Simulation summary

- (10-10)-oriented In surface in P6_3/mmc, 5.8 Å film: GGA-PBE (remark: doubtful: it includes the strain energy of another functional's geometry) surface energy 0.27 J/m2; vs observed: In (phase not stated): mean surface energy 0.674 J/m² (high temperature, printed temperature unit doubtful)
- (101)-oriented ordered Al0.5In0.5 surface in P4/mmm, 12.9 Å film: PET-OMat-S (machine-learned potential) surface energy 0.27 J/m2
- (001)-oriented rock-salt ScP surface in Fm-3m, 13.3 Å film: DFT-LDA surface energy 0.99 J/m2
- (010)-oriented GeSi2N4 surface in P2_1/m, 4.4 Å film: rev-vdW-DF2 (remark: doubtful: it includes the strain energy of another functional's geometry) surface energy 2.80 J/m2
- (100)-oriented YSc2InN4 surface in I-4m2, 9.2 Å film: GGA-PBEsol surface energy 1.05 J/m2
- (010)-oriented TaNbO5 surface in Cm, 7.7 Å film: GGA-PBEsol surface energy 0.69 J/m2
- (0001)-oriented VGe2 surface in P6_222, 8.8 Å film: PET-OMat-S (machine-learned potential) surface energy 1.24 J/m2
- (110)-oriented MgMnN2 surface in I-42d, 4.8 Å film: MACE-MPA-0 (machine-learned potential) surface energy 1.16 J/m2
- (11-20)-oriented VSiC2 surface in P3m1, 6.2 Å film: MACE-MPA-0 (machine-learned potential) surface energy 2.10 J/m2
- (10-10)-oriented wurtzite AlAs surface in P6_3mc, 17.4 Å film: WC (remark: doubtful: it includes the strain energy of another functional's geometry) surface energy 0.71 J/m2
- (101)-oriented C16 Zr2Fe surface, 10.4 Å film: DFT-LDA (remark: doubtful: it includes the strain energy of another functional's geometry) surface energy 2.11 J/m2
- Cd2SiO4 in Pbam, (010) surface, 4.9 Å film: GGA-PBE surface energy 1.12 J/m2